First-principles data

Compound  Symmetry  Functional  Result
LaScO₂S  P4mm  DFT (r2SCAN)  zz component of the S electric-field-gradient tensor in its principal axis system 1.07 ×10²¹ V/m²; S-site field-gradient asymmetry parameter 0.00; modulus of the sulfur nuclear quadrupole coupling e²Qq/h 1.80 MHz; position of the highest-frequency peak in the sulfur NQR spectrum 0.902 MHz
Ba₃Ag₂Bi₄  C2/m  r²SCAN+rVV10  zz component of the Ag electric-field-gradient tensor in its principal axis system 6.03 ×10²¹ V/m²; Ag-site field-gradient asymmetry parameter 0.28
PdGeAs₄  P2₁/c  DFT (r2SCAN)  zz component of the Ge electric-field-gradient tensor in its principal axis system -0.98 ×10²¹ V/m²; Ge-site field-gradient asymmetry parameter 0.11; modulus of the germanium nuclear quadrupole coupling e²Qq/h 4.62 MHz; position of the highest-frequency peak in the germanium NQR spectrum 0.769 MHz
AgCu₂TiS₄  I4̄2m  DFT (r2SCAN)  zz component of the Ti electric-field-gradient tensor in its principal axis system -3.45 ×10²¹ V/m²; Ti-site field-gradient asymmetry parameter 0.00; modulus of the titanium nuclear quadrupole coupling e²Qq/h 20.6 MHz; position of the highest-frequency peak in the titanium NQR spectrum 4.42 MHz; zz component of the S electric-field-gradient tensor in its principal axis system -3.76 ×10²¹ V/m²; S-site field-gradient asymmetry parameter 0.05